Q: What does HISS+SOC give for Ba4CaF10 in I4/m?
A: The calculated smallest direct gap is 9.766 eV.

Q: What does HISS give for TiSnS4(001) surface in P2_1/c (9.1-Å-thick slab) (remark: doubtful: it includes the strain energy of another functional's geometry)?
A: The surface energy is -0.37 J/m².